Simulation summary

Within N12-SX, a neutral Sb-on-P antisite in BaSb2P [C2/m] (32-atom cell) is found to have a calculated largest energy gap near the Fermi level of 0.249 eV and a calculated E_gap (HOMO-LUMO) of 0.249 eV.
Neutral Pt on the Ag site (next to 4 Ag and 8 Pt) in Pt5Ag3 [Cmmm, No. 65] (Pt-rich limit, 32-atom supercell) was studied in BEEF-vdW (remark: doubtful: it includes the strain energy of another functional's geometry), where its formation enthalpy equals 0.00 eV.
Y3Se2S2 [C2/m, No. 12] was studied in BEEF-vdW (remark: doubtful: it includes the strain energy of another functional's geometry), where its formation energy per atom equals -2.04 eV/atom.
Within DFT-PBEsol, Nb2GaC MAX phase [P63/mmc, No. 194] is found to have a density of electronic states g(E) within roughly 0.4 eV on either side of the Fermi level of 0.393 states/eV per atom.
A Pb-for-Sn substitution in romarchite (SnO) (substituted fraction x = 1/16) was studied in AM05, where its density of electronic states g(E) within roughly 0.4 eV on either side of the Fermi level equals 0.055 states/eV per atom.
Y3AuAl3Si2(10-10) surface [P-62m, No. 189] (slab thickness = 12.0 Å) was studied in r²SCAN+SOC, where its WF equals 2.86 eV.
Neutral Rh on the Zr site in MgZrRhZn [F-43m, No. 216] (32-atom supercell, referenced to the pure elements) was studied in DFT-HSE06 (remark: doubtful: it includes the strain energy of another functional's geometry), where its formation enthalpy equals 0.49 eV.
Hf substituting for Zr in ZrAuZn4 [P6/mmm] (1 in 6) was studied in DFT-HSE06, where its density of electronic states g(E) within roughly 0.4 eV on either side of the Fermi level equals 0.327 states/eV per atom.